glassy Ag₉Ge₂₅Sb₁₁Te₅₅ by r²SCAN+rVV10 (remark: a learned potential made the glass) => density 5.912 g/cm³, Young's modulus 27.8 GPa, mean coordination 3.21, mean bond length 2.790 Å, formation energy 0.0406 eV/atom
amorphous Hf87Al13 oxynitride with 35% N by r²SCAN+rVV10 (remark: a learned potential made the glass) => density 9.214 g/cm³, Young's modulus 161 GPa, mean coordination of the cations 5.78, mean bond length 2.100 Å, formation energy -2.92 eV/atom
amorphous Al66Zr34 oxide by r²SCAN+rVV10 (remark: a learned potential made the glass) => density 4.098 g/cm³, Young's modulus 142 GPa, mean coordination of the cations 5.30, mean bond length 1.951 Å, formation energy -3.37 eV/atom
glassy 9.3Nb₂O₅·13.1WO₃·77.6TeO₂ by r2SCAN (remark: a learned potential made the glass) => static dielectric constant 25.4
glassy (ZnO)₀.₆₆₇(In₂O₃)₀.₁₉₃(Ga₂O₃)₀.₁₄ by r2SCAN (remark: a learned potential made the glass) => static dielectric constant 13.1
amorphous Al73Zr27 oxynitride with 20% N by r²SCAN+rVV10 (remark: a learned potential made the glass) => density 3.974 g/cm³, Young's modulus 163 GPa, mean coordination of the cations 4.95, mean bond length 1.938 Å, formation energy -2.92 eV/atom
glassy (In₂O₃)₀.₅₅(SnO₂)₀.₃₃₃(Ga₂O₃)₀.₁₁₇ by r2SCAN (remark: a learned potential made the glass) => static dielectric constant 15.7
amorphous Sb54Ge15Se31 by r²SCAN with HSE06's shift (remark: a learned potential made the glass) => refractive index at 1550 nm 5.000
glassy SiO₁.₁₉₅N₀.₅₃₇ by HSE06 (remark: a learned potential made the glass) => calculated gap with tail states 5.05 eV
glassy 17Al₂O₃·29.2PbO·53.8TeO₂ by r²SCAN+rVV10 (remark: a learned potential made the glass) => density 5.678 g/cm³, Young's modulus 43.3 GPa, mean coordination of the cations 4.34, mean bond length 2.068 Å, formation energy -1.74 eV/atom
glassy W₇₈Ti₁₇N₅ by r2SCAN (remark: a learned potential made the glass) => density 15.77 g/cm³, mean coordination 12.4, mean bond length 2.852 Å, formation energy 0.245 eV/atom
glassy 73SnO₂·27ZrO₂ by r²SCAN+rVV10 (remark: a learned potential made the glass) => density 6.103 g/cm³, Young's modulus 129 GPa, mean coordination of the cations 6.01, mean bond length 2.089 Å, formation energy -2.24 eV/atom